WC predicts that NbTi3CN3 (Cm) has a near-Fermi-level density of states (DOS, window half-width ≈ 0.2 eV) of 0.374 states/eV per atom.

DFT-PBE gives a (110)-oriented slab of FeNi (roughly 10 Å in thickness, outermost Fe sites occupied by Al) a near-Fermi-level density of states (DOS, window half-width ≈ 0.2 eV) of 0.691 states/eV per atom and a largest single-site spin moment (m_max) of 2.529 μ_B.